Formula  Space group  Functional  Result  measured
B3 CaTe  -  r2SCAN+rVV10  mass per unit volume 3.19 g/cm³; cohesive energy (E$_{coh}$) 3.96 eV atom⁻¹  CaTe (B1, Fm-3m): density = 4.33 g/cm³; CaTe (Fm-3m): cohesive energy = 662 kJ/mol (heats of formation)
SiAs$_{2}$Se$_{5}$  P6$_{3}$/mmc  r2SCAN+rVV10  mass per unit volume 4.91 g/cm³; decomposition energy (negative if stable) 126 meV per atom; cohesive energy (E$_{coh}$) 3.20 eV atom⁻¹; DOS at the Fermi level 0.10 per eV per atom  -
Sc$_{2}$MoO$_{6}$  P2$_{1}$2$_{1}$2$_{1}$  r²SCAN  mass per unit volume 4.45 g/cm³; decomposition energy (negative if stable) 40 meV per atom; cohesive energy (E$_{coh}$) 6.48 eV atom⁻¹  -
Mn$_{3}$Zn$_{2}$Ge$_{5}$  P2$_{1}$/m  r²SCAN  mass per unit volume 6.73 g/cm³; decomposition energy (negative if stable) 74 meV per atom; cohesive energy (E$_{coh}$) 3.23 eV atom⁻¹; DOS at the Fermi level 0.37 per eV per atom  -
LaThCo$_{4}$B$_{4}$  P4/mmm  r²SCAN  mass per unit volume 8.38 g/cm³; decomposition energy (negative if stable) -4 meV per atom; cohesive energy (E$_{coh}$) 5.82 eV atom⁻¹; DOS at the Fermi level 0.27 per eV per atom  -
MgNb$_{2}$RuSe$_{6}$  Pm  r2SCAN+rVV10  mass per unit volume 6.57 g/cm³; decomposition energy (negative if stable) 65 meV per atom; cohesive energy (E$_{coh}$) 4.77 eV atom⁻¹; DOS at the Fermi level 0.13 per eV per atom  -
CoPb  P-3  r²SCAN  mass per unit volume 10.10 g/cm³; decomposition energy (negative if stable) 132 meV per atom; cohesive energy (E$_{coh}$) 3.64 eV atom⁻¹; DOS at the Fermi level 0.65 per eV per atom  -
In$_{2}$SnO$_{2}$  P$\bar{3}$  r2SCAN+rVV10  mass per unit volume 7.14 g/cm³; decomposition energy (negative if stable) 70 meV per atom; cohesive energy (E$_{coh}$) 4.09 eV atom⁻¹; DOS at the Fermi level 0.15 per eV per atom  -
Mo$_{3}$PN$_{4}$  Cm  r2SCAN+rVV10  mass per unit volume 7.38 g/cm³; decomposition energy (negative if stable) 211 meV per atom; cohesive energy (E$_{coh}$) 5.51 eV atom⁻¹; DOS at the Fermi level 0.36 per eV per atom  -
Sm$_{16}$AsS$_{15}$  P4/mmm  r²SCAN  mass per unit volume 6.70 g/cm³; decomposition energy (negative if stable) 2 meV per atom; DOS at the Fermi level 0.41 per eV per atom  -
LiScTe2  P-3m1  r2SCAN+rVV10  mass per unit volume 4.99 g/cm³; decomposition energy (negative if stable) -52 meV per atom; cohesive energy (E$_{coh}$) 4.11 eV atom⁻¹  -
CaRu$_{2}$Se$_{5}$  Pmn2$_{1}$  r²SCAN  mass per unit volume 6.51 g/cm³; decomposition energy (negative if stable) 222 meV per atom; cohesive energy (E$_{coh}$) 4.17 eV atom⁻¹  -
SrLaCuRuO$_{6}$  Pc  r2SCAN+U  mass per unit volume 6.56 g/cm³; decomposition energy (negative if stable) 0 meV per atom  -
ZrNO$_{4}$  P2$_{1}$  r2SCAN+rVV10  mass per unit volume 3.85 g/cm³; decomposition energy (negative if stable) 63 meV per atom; cohesive energy (E$_{coh}$) 5.65 eV atom⁻¹  -
ordered SrMg$_{1.5}$Zn$_{0.5}$P$_{2}$  C2/m  LAK  mass per unit volume 3.19 g/cm³; decomposition energy (negative if stable) 5 meV per atom  -
Ho$_{2}$CrO$_{5}$  C2/c  r2SCAN+U  mass per unit volume 7.05 g/cm³; decomposition energy (negative if stable) 66 meV per atom  -